Computed values

Formula & Symmetry & Case & Theory & Remark & Result & experiment \\
\hline
Al$_{2}$SnO$_{5}$ & Cmcm, No. 63 & - & r2SCAN+rVV10 & - & ΔH$_{f}$ -2.73 eV per atom & - \\
Cs$_{2}$CrH$_{5}$ & P4/mmm, No. 123 & - & r2SCAN+rVV10 & - & ΔH$_{f}$ -0.24 eV per atom & - \\
Sr$_{4}$GaSb & Pmn2$_{1}$, No. 31 & (110) face & r2SCAN+rVV10 & - & surface energy σ 0.66 J/m^2 & - \\
SrAg$_{2}$SiSe$_{4}$ & I-42m, No. 121 & - & r2SCAN+rVV10 & - & weighted surface energy of the Wulff shape 0.45 J/m^2; percentage of total facet area from the dominant form in the equilibrium morphology 51 %; flatness of the minimum-surface-energy crystal shape 1; degree of elongation of the equilibrium particle shape 1.2; particle sphericity from the Wulff construction 0.90; energy of formation for a particle 5 nanometres in size -0.766 eV per atom & - \\
K2NiF4-type Ba$_{2}$SnO$_{4}$ & - & - & RPA on RPBE's orbitals, for r2SCAN+rVV10's lowest face & - & RPA surface energy 0.62 J/m^2 & - \\
V11Ge8 & Pnma & (100) surface & DFT (r2SCAN) & - & H adsorption energy (r2SCAN) -0.94 eV; Cl adsorption energy (r2SCAN) -1.98 eV; E$_{ads}$(H) − E$_{ads}$(Cl) (r2SCAN) 1.05 eV & - \\
NaNdTiO$_{4}$ & P4/nmm, No. 129 & - & hybrid DFT (HSE06) & 4f levels left out & theoretical minimum direct energy gap 4.35 eV; theoretical E$_{g}$ (with SOC) 4.29 eV & - \\
Zr$_{2}$Te$_{3}$ & R-3, No. 148 & (2-1-16) face & r2SCAN+rVV10 & - & surface energy σ 0.72 J/m^2 & - \\
rocksalt CrN & Fm-3m, No. 225 & - & DFT (r2SCAN) & - & mass density 6.17 g/cc; energy above the lowest-energy combination of other phases -315 meV atom⁻¹; cohesive energy 5.00 eV per atom & density = 6.1 g/cm³ (NaCl type, X-ray density, X-ray powder diffraction), cohesive energy = 5.15 eV per atom (rock-salt) \\
AgPtPS$_{2}$ & P2$_{1}$/c, No. 14 & - & hybrid DFT (HSE06) & - & atomic volume 20.9 Å^3/atom & - \\
CsCl-type MnHg & Pm-3m, No. 221 & - & DFT (r2SCAN) & - & largest atomic magnetic moment 4.25 Bohr magnetons; net magnetization 0.00 T; absolute DOS spin polarization at E$_{F}$ 0.00 %; energy advantage of parallel spin alignment over the best alternative arrangement -56 meV per magnetic atom & ordered moment = 3.7 μB (powder, for Mn, neutron diffraction) \\
LuRuO$_{4}$ & P2$_{1}$/c, No. 14 & - & DFT (r2SCAN) & - & atomic volume 12.1 Å^3/atom & - \\